Computed values

Pb₂SnS₂Se (P3m1, trigonal) was studied in PBEsol, where its G_H equals 32.44 GPa, its Hill-averaged Young's modulus equals 82.09 GPa, its C11 equals 99.51 GPa, its C12 equals 30.25 GPa, its C13 equals 45.26 GPa and its C33 equals 83.53 GPa.

Within GW (G₀W₀@r²SCAN), CdZn₂Se₃ (P3m1, trigonal) (under 3 GPa) is found to have a theoretical electronic band gap of 2.11 eV.

B19 TiPt (Pmma) (+2% biaxial strain in the (001) plane, other dimensions held) was studied in HSE06, where its theoretical electronic band gap equals 0.00 eV.

KSbTe₂ (R3m, rhombohedral) was studied in HSE06, where its theoretical lowest direct bandgap equals 1.687 eV.